r2SCAN molecular dynamics run on rearranged form of amorphous Al2O3 with F, one impact of a neutral 15 eV Ar atom, incident along the normal, aimed at a point 0.1 Å from the highest atom, which is F, on a line that passes 0.07 Å from F 1.3 Å above the top and 0.98 Å from Al at the top, slab at 0 K (remark: not checked against measurements; the total energy wasn't well conserved; one trajectory, not a mean; a learned potential made the glass) finished: exit energy of the reflected Ar = 0.31 eV, fraction of incident energy retained by the reflected Ar = 2.0 %
r2SCAN molecular dynamics run on (100)-oriented Si0.5Ge0.5 (2×1 surface reconstruction, termination of 1 Cl/dimer atom), one impact of a neutral 35 eV Ar atom, incident along the normal, aimed at a point 0.1 Å from the highest Si atom, on a line that passes 0.64 Å from Cl 1.9 Å above the top and 0.10 Å from Si at the top, slab at 0 K (remark: not checked against measurements; the slab is thin for this impact; one trajectory, not a mean) finished: exit energy of the reflected Ar = 1.75 eV, fraction of incident energy retained by the reflected Ar = 5.0 %, polar emission angle of reflected argon, measured from the target normal = 6 °, scattering angle of reflected Ar relative to the incident direction = 174 °